Simulation summary

Q: What does r2SCAN+rVV10 give for the tetragonal Ir2 Os1 (001) surface [#139]?
A: The specific surface energy is 3.48 J m-2.

Q: What does r2SCAN+rVV10 give for the orthorhombic Cl2 K2 O14 Sr4 Ti5 (100) surface [#42]?
A: The specific surface energy is 0.19 J m-2.

Q: What does r2SCAN+rVV10 give for the (001) surface of BiAlS3 [P21/m]?
A: The specific surface energy is 0.12 J m-2.

Task: estimate the r2SCAN+rVV10 result for the monoclinic aluminum arsenate (11-1) surface [#13].
Answer: specific surface energy 1.48 J m-2

Q: What does r2SCAN+rVV10 give for the rhombohedral Ag2 O11 Ta4 (10-14) surface [#167]?
A: The specific surface energy is 1.40 J m-2.

Q: What does DFT-r2SCAN give for the trigonal Ba4 Ca1 H12 Mg1 (0001) surface [#164]?
A: The specific surface energy is 0.43 J m-2.

Q: What does DFT-r2SCAN give for the (10-10) surface of CoAl3 [P63/mmc] (no spin)?
A: The specific surface energy is 1.50 J m-2.

Q: What does DFT-PBEsol give for the monoclinic Mo7 N12 Ti1 (101) surface [#8]?
A: The specific surface energy is 1.98 J m-2.

Task: estimate the DFT-r2SCAN result for the (011) surface of ScAl7O12 [Pc].
Answer: specific surface energy 1.81 J m-2

Q: What does DFT-r2SCAN give for the WC-type molybdenum mononitride (10-11) surface [#187]?
A: The specific surface energy is 1.79 J m-2.

Q: What does DFT-r2SCAN give for the monoclinic Br5 Ir1 Sn1 (10-2) surface [#4]?
A: The specific surface energy is 0.03 J m-2.

Q: What does DFT-r2SCAN give for the orthorhombic Be1 Ga1 Mg1 (201) surface [#62]?
A: The specific surface energy is 1.02 J m-2.

Task: estimate the DFT-r2SCAN result for the (130) surface of Hf3Ir2CuInSb2 [Imm2].
Answer: specific surface energy 1.92 J m-2

Q: What does DFT-r2SCAN give for the perovskite YTiO3 (001) surface (remark: may be polar)?
A: The specific surface energy is 1.60 J m-2.

Q: What does DFT-PBEsol give for the orthorhombic Pt2 W1 (001) surface [#71]?
A: The specific surface energy is 2.72 J m-2.

Q: What does DFT-r2SCAN give for the triclinic Al8 Cd8 Mg1 Na6 P16 (001) surface [#1]?
A: The specific surface energy is 0.68 J m-2.

Task: estimate the DFT-r2SCAN result for the tetragonal Bi1 Ga2 S4 (210) surface [#126].
Answer: specific surface energy 0.33 J m-2

Q: What does DFT-r2SCAN give for the orthorhombic Ge1 In1 Na1 O4 (010) surface [#62]?
A: The specific surface energy is 0.83 J m-2.

Task: estimate the DFT-r2SCAN result for the tetragonal Cd4 Ni1 Ti4 (110) surface [#139].
Answer: specific surface energy 1.09 J m-2

Q: What does DFT-r2SCAN give for the tetragonal La1 Pt1 Ru1 Si2 (112) surface [#129]?
A: The specific surface energy is 1.63 J m-2.

Q: What does DFT-r2SCAN give for the (110) surface of NaZnIn2(PO4)3 [C2/c]?
A: The specific surface energy is 0.58 J m-2.

Task: estimate the DFT-r2SCAN result for the CaCu5-type YCu5 (20-21) surface.
Answer: specific surface energy 1.57 J m-2

Q: What does DFT-r2SCAN give for the (31-1) surface of LaNb3O9 [C2/m] (remark: may be polar)?
A: The specific surface energy is 1.15 J m-2.

Task: estimate the r2SCAN+rVV10 result for the monoclinic actinium oxide (10-1) surface [#11].
Answer: specific surface energy 0.94 J m-2